Calculated properties

| compound | system | method | remark | Mg 2p core-level shift with respect to Mg_Hf in the -2 charge state [eV] |
|---|---|---|---|---|
| monoclinic hafnium dioxide | Mg incorporated on the Hf sublattice next to Li at an interstitial site, charge -1, atom: Mg with 6 O at 2.01 to 2.31 Å and 1 Li at 2.30 Å, part of the defect | PBEsol ΔSCF on r2SCAN geometries | such values missed their lab check, which had only other elements; the frozen core may make Mg's shifts 10 to 20% too large | 0.12 |